First-principles data

DFT-r2SCAN predicts that SrNiIrAs$_2$ in I$\bar{4}$m2 has a Ni 3d orbital occupancy per atom of 8.8, a centre of gravity of the occupied Ni 3d states with respect to the Fermi energy of -2.43 eV, an Ir 5d orbital occupancy per atom of 8.0, a centre of gravity of the occupied Ir 5d states with respect to the Fermi energy of -3.55 eV, an As 4s orbital occupancy per atom of 1.7 and a centre of gravity of the occupied As 4s states with respect to the Fermi energy of -12.02 eV.